G₀W₀@HSE06 with spin-orbit coupling predicts that Sn2Cd (R-3m) (start: HSE06) has a G0W0 class margin of 0.14 eV, an E_inv (G0W0, negative for inverted bands) of 0.14 eV and a lasting inversion energy from one-shot GW of 0.14 eV. G₀W₀@HSE06 with spin-orbit coupling gives SrSn2Sb2As4 (P-3m1) (start: HSE06) a G0W0 class margin of 0.12 eV, an E_inv (G0W0, negative for inverted bands) of -0.75 eV and a lasting inversion energy from one-shot GW of -0.12 eV. G₀W₀@HSE06 with spin-orbit coupling predicts that CaSbAs2 (P-1) (start: HSE06) has a G0W0 class margin of 0.03 eV, an E_inv (G0W0, negative for inverted bands) of 0.03 eV and a lasting inversion energy from one-shot GW of 0.03 eV. G₀W₀@HSE06 with spin-orbit coupling gives BeHfSi (P63/mmc) a G0W0 class margin of 0.04 eV. G₀W₀@HSE06 with spin-orbit coupling predicts that LiGa3GeBiSb (P3m1) (start: HSE06) has a G0W0 class margin of 0.02 eV, an E_inv (G0W0, negative for inverted bands) of -0.02 eV and a lasting inversion energy from one-shot GW of -0.02 eV. G₀W₀@HSE06 with spin-orbit coupling gives BiAu2Sr2As (Pmma) (start: HSE06) a G0W0 class margin of 0.48 eV, an E_inv (G0W0, negative for inverted bands) of -0.48 eV and a lasting inversion energy from one-shot GW of -0.48 eV. G₀W₀@HSE06 with spin-orbit coupling gives Na2BaIn4Bi2Sb2 (R-3m) (start: HSE06) a G0W0 class margin of 0.42 eV, an E_inv (G0W0, negative for inverted bands) of -0.65 eV and a lasting inversion energy from one-shot GW of -0.42 eV. G₀W₀@HSE06 with spin-orbit coupling predicts that Mg2Ge2Te3 (R-3m) (start: HSE06) has a G0W0 class margin of 0.33 eV. G₀W₀@HSE06 with spin-orbit coupling gives InGeTe (R-3m) (start: HSE06) a G0W0 class margin of 0.31 eV, an E_inv (G0W0, negative for inverted bands) of -0.31 eV and a lasting inversion energy from one-shot GW of -0.31 eV. G₀W₀@HSE06 with spin-orbit coupling gives half-Heusler yttrium platinum bismuthide (start: HSE06) a G0W0 class margin of 0.92 eV, an E_inv (G0W0, negative for inverted bands) of -0.92 eV and a lasting inversion energy from one-shot GW of -0.92 eV. G₀W₀@HSE06 with spin-orbit coupling predicts that CdPo (cadmium polonide) (Pnnm) (start: HSE06) has a G0W0 class margin of 0.12 eV and an E_inv (G0W0, negative for inverted bands) of -0.12 eV. G₀W₀@HSE06 with spin-orbit coupling gives HgGa6GeAs8 (F-43m) (start: HSE06) a G0W0 class margin of 0.44 eV, an E_inv (G0W0, negative for inverted bands) of -0.57 eV and a lasting inversion energy from one-shot GW of -0.44 eV. G₀W₀@HSE06 with spin-orbit coupling predicts that PtScAs (F-43m) (start: HSE06) has a G0W0 class margin of 0.30 eV and an E_inv (G0W0, negative for inverted bands) of -0.30 eV. G₀W₀@HSE06 with spin-orbit coupling gives Bi3In4Sb (P4mm) a G0W0 class margin of 0.29 eV. G₀W₀@HSE06 with spin-orbit coupling predicts that HfSe (Pnma) (start: HSE06) has a G0W0 class margin of 1.51 eV, an E_inv (G0W0, negative for inverted bands) of 1.51 eV and a lasting inversion energy from one-shot GW of 1.51 eV. G₀W₀@HSE06 with spin-orbit coupling gives GeBi2Se (I4/mmm) (start: HSE06) a G0W0 class margin of 4.81 eV. G₀W₀@HSE06 with spin-orbit coupling predicts that SbAs (Pbam) (start: HSE06) has a G0W0 class margin of 0.12 eV, an E_inv (G0W0, negative for inverted bands) of 0.12 eV and a lasting inversion energy from one-shot GW of 0.12 eV. G₀W₀@HSE06 with spin-orbit coupling gives BiBa2NaO (P4/mmm) (start: HSE06) a G0W0 class margin of 0.21 eV, an E_inv (G0W0, negative for inverted bands) of 0.21 eV and a lasting inversion energy from one-shot GW of 0.21 eV. G₀W₀@HSE06 with spin-orbit coupling gives AgSn4As3 (P-43m) (start: HSE06) a G0W0 class margin of 0.19 eV, an E_inv (G0W0, negative for inverted bands) of -0.81 eV and a lasting inversion energy from one-shot GW of -0.19 eV. G₀W₀@HSE06 with spin-orbit coupling predicts that SrGa2BiAs (P2/m) (start: HSE06) has a G0W0 class margin of 0.90 eV, an E_inv (G0W0, negative for inverted bands) of -0.90 eV and a lasting inversion energy from one-shot GW of -0.90 eV. G₀W₀@HSE06 with spin-orbit coupling predicts that Sb2Po2Te (R-3m) (start: HSE06) has a G0W0 class margin of 0.51 eV, an E_inv (G0W0, negative for inverted bands) of -0.81 eV and a lasting inversion energy from one-shot GW of -0.51 eV.